Calculated properties

compound	space group	functional	magnetic moment [μB/atom]
Sr₂Pt₃CuSi₄	P4̄m2, No. 115	DFT (r2SCAN)	0.00
Mo₅As₄	I4/m, No. 87	DFT (r2SCAN)	0.00
SrCa2Zn	P4mm	DFT (r2SCAN)	0.00
NiBe7Sn8As16	I-4	DFT (r2SCAN)	0.00